AgAuHF6 (P1) / HSE06 / calculated minimum direct band gap: 2.70 eV / calculated SOC-corrected band gap: 2.53 eV
orthorhombic SrIrO4 (#57) / HSE06 / largest absolute integrated magnetization in any Ir atomic sphere: 1.00 Bohr magnetons / largest absolute integrated magnetization in any O atomic sphere: 0.41 Bohr magnetons
orthorhombic Rb2KNaPb4 (#63) / r2SCAN / Pb 6p PDOS per atom integrated over occupied states: 2.9 / band center ε_6p − E_VBM of occupied Pb states: -1.52 eV
Fr2NaScF6 (Fm-3m) / HSE06 / calculated band-gap energy: 8.74 eV